Computed values

Calculations on monolayer ZrS3 on TiS2 with r2SCAN+rVV10 with HSE06 band edges (remark: this method failed a lab check: a barrier's change between two contacts, against spectra) yield a Schottky barrier Φn of 1.151 eV and a Schottky barrier Φp of 0.873 eV. With r2SCAN+rVV10 with HSE06 band edges, we obtain for the Ca2N–1L-SnSe2 interface (remark: the sheet didn't stay whole; this method failed a lab check: a barrier's change between two contacts, against spectra) a Schottky barrier Φn of -0.021 eV and a Schottky barrier Φp of 1.456 eV. Calculations on a Ti3AlC2 contact to diamond(111) with r2SCAN with HSE06 band edges (remark: this method failed its lab check) yield a Schottky barrier Φn of 4.35 eV and a Schottky barrier Φp of 0.94 eV. With r2SCAN with HSE06 band edges, we obtain for a ZrCu5 contact to InGaAs2(001) (remark: this method failed its lab check) a Schottky barrier Φn of -0.22 eV and a Schottky barrier Φp of 0.74 eV.